Crystal & System & Method & Remark & Result \\
\hline
gallium vacancy near the heterointerface of pseudomorphic Al$_{0.5}$Ga$_{0.5}$N grown on GaN(0001) & 4.2 Å into GaN from interface 2, N-face GaN (000$\bar{1}$) / Al$_{0.5}$Ga$_{0.5}$N, 4-fold N coordination & r²SCAN & one site in one model; the defect moves or rebonds away from this site; the same calculation in HSE06 missed its lab check & Hubbard U of the defect level, U_eff, with q = +3 as the middle charge state 0.74 eV \\
zinc-blende gallium arsenide & point defect Pt$_{i}$, charge +1, spin 1/2, about C1 symmetry, nucleus: Ga with 3 As at 2.40 to 2.57 Å and 1 Pt at 2.43 Å, 3.0 Å from the atom with the most spin & DD-PBE0 on HSE06 geometries & - & Voronoi spin population of the atom 0.020 electrons \\